First-principles data

According to r²SCAN+rVV10, the added Zn atom (originally bonded to 5 F) carrying 1 Br (the surface has 1 F fewer) on ZnF2(110) surface with one added formula unit of ZnF2 (1.65 nm² cell) has a Zn Bader charge of 1.36 e, a displacement of the Zn atom toward the vacuum of 0.09 Å, a minimum Zn-surface bond length of 1.92 Å and a number of surface atoms still bonded to the Zn atom of 4.